Calculated properties

reaction Rh(Me-amd)(CO)2* → Rh(Me-amd)(CO)* + CO* on Rh(111) precovered with 6.4 CH3 per nm², 1.57 nm² cell, Me-amd: N,N'-dimethylacetamidinate
functional: rev-vdW-DF2
remark: the saddle has no imaginary mode on a rigid slab
Rh-C distance in the transition state (breaking bond): 2.35 Å
net Bader charge on the adsorbate in the transition state: -0.43 e
zero-point correction to the forward barrier: -0.05 eV

*RhCl(CO)₂ → *RhCl(CO) + *CO on RhAl(110) (Al/Rh-terminated, Rh precoverage 15.8 nm⁻²), slab cell with a surface area of 1.01 nm²
functional: rev-vdW-DF2
remark: the surface itself rearranges
Rh-C distance in the transition state (breaking bond): 2.67 Å
magnitude of the transition state's imaginary frequency (rigid slab): 87 cm-1
net Bader charge on the adsorbate in the transition state: -0.53 e
zero-point correction to the forward barrier: -0.01 eV